According to transition-state theory on rev-vdW-DF2//r2SCAN+rVV10, the reaction [C4H9S]* + GaCl3 → Cl* + [C4H9S]GaCl2 at a full inhibitor layer of butanethiol (bound by BuSH → C4H9S* + ½ H2; 5.6 per nm²), less one molecule per cell, on TiN(100) (clean surface) (lateral cell area 1.78 nm², under 10 Pa of gas) (remark: not checked against measurements; from a constrained structure, not a true saddle; in the adsorbed product the ligand only bridges to the surface; the reference layer relaxed to a lower form; the top may be a constrained point on the way into the layer; with estimated vibrations) has a log10 of net reaction events per site per second at 150 °C, disregarding competing reactions of -3.6, a log10 of net reaction events per site per second at 250 °C, disregarding competing reactions of -3.0 and a log10 of net reaction events per site per second at 350 °C, disregarding competing reactions of -2.5. At the transition-state theory on r2SCAN+rVV10 level, the reaction Ru(C6H6)(chd·H)* + H2 → RuH(C6H6)(chd·H)* + H* (with that H on an atom that held the fragment) on a-HfO₂ (6.7 OH/nm²) bearing O-Ru(C₆H₆)(chd·H)* formed by O-H* + Ru(C₆H₆)(chd) → O-Ru(C₆H₆)(chd·H)* (lateral cell area 1.19 nm², under 10 Pa of gas) (remark: not checked against measurements; a barrierless path may exist; a lower path may exist; one patch of a glass that a learned potential made; the product can fall back, so it assumes a further step that takes 1 s; with estimated vibrations) shows a log10 of net reaction events per site per second at 150 °C, disregarding competing reactions of -17.7, a log10 of net reaction events per site per second at 250 °C, disregarding competing reactions of -15.2, a log10 of net reaction events per site per second at 350 °C, disregarding competing reactions of -14.4 and a log10 of net reaction events per site per second at 450 °C, disregarding competing reactions of -13.9. According to transition-state theory on r2SCAN+rVV10, the reaction [C2H3O2]* + MoO2(acac)2 → acac* + [C2H3O2]MoO2(acac)* (MoO2(acac)2 = bis(acetylacetonato)dioxomolybdenum) at a full inhibitor layer of acetic acid (bound by AcOH → C2H3O2* + ½ H2; 7.4 per nm²), less one molecule per cell, on bare W(110) (1.48 nm² cell, gas at 10 Pa) (remark: not checked against measurements; from a constrained structure, not a true saddle; its electronic state is in doubt; the final products' energy is unknown; with estimated vibrations) has a log10 of net reaction events per site per second at 150 °C, disregarding competing reactions of -74.1, a log10 of net reaction events per site per second at 250 °C, disregarding competing reactions of -61.1 and a log10 of net reaction events per site per second at 350 °C, disregarding competing reactions of -52.3. At the transition-state theory on rev-vdW-DF2//r2SCAN+rVV10 level, the reaction O-H* + ZrCp(NMe2)3 → O-Zr(C5H5)(NMe2)2* + HNMe2 (ZrCp(NMe2)3 = (cyclopentadienyl)tris(dimethylamido)zirconium) at a full inhibitor layer of (dimethylamino)trimethylsilane (bound by SiMe3(NMe2) + H* → SiC3H9* + C2H7N; 2.8 per nm²), less one molecule per cell, on amorphous SiO₂ surface bearing 4.1 OH groups per nm² (lateral cell area 1.45 nm², under 10 Pa of gas) (remark: not checked against measurements; an unconfirmed saddle; one patch of a glass that a learned potential made; the separated products may be too high; the slab has a lower form; with estimated vibrations) shows a log10 of net reaction events per site per second at 150 °C, disregarding competing reactions of 1.9, a log10 of net reaction events per site per second at 250 °C, disregarding competing reactions of 0.9 and a log10 of net reaction events per site per second at 350 °C, disregarding competing reactions of 0.2. According to transition-state theory on r2SCAN+rVV10, the reaction Ru(chd)(CO)3 → Ru(chd)(CO)2* + CO* (Ru(chd)(CO)3 = tricarbonyl(1,3-cyclohexadiene)ruthenium) at a full inhibitor layer of acetylacetone (enol) (bound by Hacac → C5H7O2* + ½ H2; 2.7 per nm²), less one molecule per cell, on bare Cu(111) (1.48 nm² cell, gas at 10 Pa) (remark: not checked against measurements; the inhibitors move aside, over an unknown barrier; the product can fall back, so it assumes a further step that takes 1 s; with estimated vibrations) has a log10 of net reaction events per site per second at 150 °C, disregarding competing reactions of 2.5, a log10 of net reaction events per site per second at 250 °C, disregarding competing reactions of 1.3 and a log10 of net reaction events per site per second at 350 °C, disregarding competing reactions of -1.0. At the transition-state theory on r2SCAN+rVV10 level, the reaction HfCp(NMe2)3 → Hf(C5H5)(NMe2)2* + NMe2* (HfCp(NMe2)3 = (cyclopentadienyl)tris(dimethylamido)hafnium) at a full inhibitor layer of octylphosphonic acid (bound by OctPO3H2 → PC8H18O3* + ½ H2; 5.7 per nm²), less one molecule per cell, on Ru (0001), bare (lateral cell area 1.57 nm², under 10 Pa of gas) (remark: not checked against measurements; a surface atom is drawn up, over an unknown barrier; from a constrained structure, not a true saddle; the final products' energy is unknown; the reference layer relaxed to a lower form; with estimated vibrations) shows a log10 of net reaction events per site per second at 150 °C, disregarding competing reactions of -94.8, a log10 of net reaction events per site per second at 250 °C, disregarding competing reactions of -78.0 and a log10 of net reaction events per site per second at 350 °C, disregarding competing reactions of -66.6.